Computed values

crystal, symmetry, system, method, remark, result
ordered Al0.75Ga0.25N, No. 156, "neutral missing nitrogen atom (VN) (site 4 of 4), 32-atom cell, μi = μi(pure element)", PBEsol, -, formation energy 5.77 eV
MgCo4Ge6(001) surface, No. 121, t_film = 12.9 Å, HSE06, -, electron work function 5.01 eV
IrPtSi, F-43m, "As substituting for Si, 1 in 8", PBEsol, -, DOS near EF (about ±0.4 eV) 0.295 states/eV per atom
Ca5Bi3O12, P-62m, "neutral Bi vacancy, 40-atom cell", HSE06, -, DOS near EF (about ±0.4 eV) 0.163 states/eV per atom
VWB4, No. 47, -, MACE-MPA-0 (machine-learned potential), -, energy relative to the composition-weighted average of VB2 and WB2 in their P6/mmm forms -24.86 meV/atom
Pt5AgZn6, No. 65, -, PBEsol, -, bulk modulus 187 GPa
HfVCo2Si2, No. 31, -, r²SCAN, -, V/N 13.0 Å³ per atom
Na2Tl3Br5, C2/m, "(110) surface, 8.4 Å film", HSE03, doubtful: it includes the strain energy of another functional's geometry, surface energy per unit area 0.19 J/m²
wurtzite boron phosphide(10-10) surface, -, t_film = 8.3 Å, PBEsol, -, electron affinity 4.51 eV
ZrTi2MoN2, No. 10, "neutral hydrogen at an interstitial site (H_i), periodic cell with 24 atoms", HSE06, -, DOS near EF (about ±0.4 eV) 0.302 states/eV per atom
Ta3Mo8, C2/m, "Hf substituting for Ta (site 2 of 2), 1 in 9", PBEsol, -, DOS near EF (about ±0.4 eV) 0.501 states/eV per atom
CuHg2BS4(100) surface, No. 82, t_film = 5.4 Å, HSE12+SOC, -, calculated VBM–CBM gap 3.35 eV